Within HSE06 on r2SCAN geometries, a Zn atom (with a share of the trapped electrons; neighbours O at 1.95, 1.99 and 2.03 Å; nearest metal Ga at 2.47 Å; 1.5 Å from the defect) at an O vacancy holding one H (charge -1; as H on metal; the missing O was bonded to 2 Ga and 1 Zn; nearest metals Zn at 1.5 Å, Ga at 1.7 Å, Ga at 2.1 Å, In at 3.3 Å and In at 3.8 Å) in low-density amorphous structure of InGaZnO4 at 5.24 grams per cubic centimetre (remark: such values missed their lab check; a learned potential made the glass; metals trap two of the electrons, and in HSE06 such forms are almost never as stable as charge +1) is found to have a ⁶⁷Zn C_Q of 9.3 MHz and a η (EFG) of 0.69.